Lu2ScInN (P4/mmm)
functional: DFT-HSE06
computed band-gap energy: 0.00 eV

IrPt₂AgAl₄ (Pmmm)
functional: mBEEF
computed band-gap energy: 0.00 eV

Pd₃Ni₃Ag₂AuIn₆ (R3)
functional: DFT-r2SCAN
computed band-gap energy: 0.00 eV

BaMgAg₂V₂O₈ (P3̄)
functional: LAK
computed band-gap energy: 3.42 eV

KBaP (F-43m), +2.4% biaxial strain in the (110) plane, other dimensions held
functional: QSGW
computed band-gap energy: 2.19 eV

Cs₂UO₂I₄ (C2/m)
functional: TPSSh
computed band-gap energy: 1.99 eV

WMo₂CrC₄ (Pmm2), Pmm2 chemical order, 67% hetero-pairs
functional: DFT (LDA)
computed band-gap energy: 0.00 eV

Cd₃BeS₄ (R3̄m)
functional: DFT-HSE06
computed band-gap energy: 1.22 eV